Calculated properties

orthorhombic WPd4Au(110) surface (Pmmm), film thickness 9.1 Å by HSE12 (remark: doubtful: it includes the strain energy of another functional's geometry) → γ_surf 1.4 J/m^2
MnCo3Ga4 (P4/mmm), (110) surface, 3.9 Å film by PET-OMat-S (machine-learned potential) → γ_surf 1.4 J/m^2
NbW (P4/nmm), (001) surface, 19.4 Å film by PET-OMAD-S (machine-learned potential) → γ_surf 2.8 J/m^2
rhombohedral HgZn2S2Se(11-20) surface (R3m), film thickness 9.8 Å by DFT-HSE06 → γ_surf 0.2 J/m^2
monoclinic Au6Ag2In(100) surface (C2/m), film thickness 8.7 Å by DFT-HSE06 (remark: doubtful: it includes the strain energy of another functional's geometry) → γ_surf 0.9 J/m^2
L21 Rh2CuSn(110) surface, film thickness 6.5 Å by r²SCAN+SOC (remark: doubtful: it includes the strain energy of another functional's geometry) → γ_surf 1.7 J/m^2
orthorhombic AgPSe(100) surface (Pnma), film thickness 18.4 Å by MS-PBEl (remark: doubtful: it includes the strain energy of another functional's geometry) → γ_surf 0.1 J/m^2
tetragonal SrMg4(100) surface (I4/m), film thickness 10.8 Å by DFT-HSE06 (remark: doubtful: it includes the strain energy of another functional's geometry) → γ_surf 0.5 J/m^2
monoclinic KTlS(100) surface (P21/m), film thickness 16.7 Å by DFT-HSE06 → γ_surf 0.2 J/m^2
SrTeO4 (C2/c), (001) surface, 6.2 Å film by DFT (LDA) (remark: doubtful: it includes the strain energy of another functional's geometry) → γ_surf 1.0 J/m^2
AuCuSnBi (P3m1), (11-20) surface, 6.5 Å film by DFT (LDA) (remark: doubtful: it includes the strain energy of another functional's geometry) → γ_surf 0.8 J/m^2
orthorhombic SrSnO3(001) surface (Pnma), film thickness 8.6 Å by DFT-PBEsol → γ_surf 1.3 J/m^2
monoclinic Mg2GeSi2O8(001) surface (C2/m), film thickness 15.2 Å by optB88-vdW (remark: doubtful: it includes the strain energy of another functional's geometry) → γ_surf 1.9 J/m^2
monoclinic In2Al2PSb3(010) surface (Cm), film thickness 10.9 Å by r²SCAN+D3(BJ)-ATM+SOC (remark: doubtful: it includes the strain energy of another functional's geometry) → γ_surf 0.7 J/m^2
orthorhombic Sr3SiO(100) surface (Pnma), film thickness 3.5 Å by DFT-HSE06 → γ_surf 0.7 J/m^2
CaY2Au3 (P4/mmm), (101) surface, 10.1 Å film by WC (remark: doubtful: it includes the strain energy of another functional's geometry) → γ_surf 1.2 J/m^2
HfZr2Cu (P4/mmm), (110) surface, 11.1 Å film by mBEEF (remark: doubtful: it includes the strain energy of another functional's geometry) → γ_surf 1.7 J/m^2
BaCaCdAsBi (Cmc21), (100) surface, 9.1 Å film by SG4 (remark: doubtful: it includes the strain energy of another functional's geometry) → γ_surf 0.7 J/m^2
Sr6Pt2Au (P-31m), (11-20) surface, 7.4 Å film by DFT-r2SCAN → γ_surf 0.6 J/m^2
tetragonal Pb2Sn2SSe3(110) surface (P4mm), film thickness 6.0 Å by DFT-PBEsol → γ_surf 0.2 J/m^2
monoclinic Pt5P2(001) surface (C2/c), film thickness 3.7 Å by DFT-HSE06 (remark: doubtful: it includes the strain energy of another functional's geometry) → γ_surf 1.4 J/m^2
Tl2HSBr (P21/m), (100) surface, 18.0 Å film by DFT-PBEsol → γ_surf 0.2 J/m^2
Co3PdNi2 (P4/mmm), (110) surface, 5.3 Å film by EAM (force field) → γ_surf 1.9 J/m^2
monoclinic Co5Ni2(001) surface (C2/m), film thickness 5.4 Å by AM05 (remark: doubtful: it includes the strain energy of another functional's geometry) → γ_surf 3.3 J/m^2